First-principles data

- La3Ni3Ge2 in Cmcm, (001) surface, 7.9 Å film: r2SCAN mean density of states in a window of roughly ±0.2 eV centred on EF 0.893 states/eV per atom
- (100) MnFeCoNi surface in I-4m2, film thickness 3.5 Å: HSEsol (remark: doubtful: it includes the strain energy of another functional's geometry) specific surface energy 1.37 J/m2
- Sn₂Se₃ in R-3m: rVV10 (remark: without LO-TO splitting) highest-frequency Γ mode without LO–TO splitting 186 cm⁻¹
- (100) CuO surface in I4/m, film thickness 3.4 Å: r2SCAN electron work function 4.92 eV; vs experiment: CuO (tenorite, C2/c): work function = 5.3 eV
- (111) Ti₆Al₂C surface in Fm-3m, film thickness 14.1 Å: HSE06 (remark: doubtful) electron work function 4.22 eV
- Ga₃Al₄P₇ in R3, neutral P vacancy (VP) (next to 2 Al and 2 Ga), simulation box of 28 atoms: r2SCAN total spin moment ms of the cell 1 μ_B, maximum local spin moment 0.138 μ_B
- (001) Pb₂PdCl₆ surface in P2₁/c, film thickness 12.1 Å: r2SCAN ionization potential (IP) 6.63 eV
- (11-20) HfTa₂NbN₄ surface in P3m1, film thickness 7.5 Å: mBEEF (remark: doubtful: it includes the strain energy of another functional's geometry) specific surface energy 2.43 J/m2